Au2Al (Cmc21) by r2SCAN meta-GGA -> nearest-neighbour Au–Al distance 2.61 Å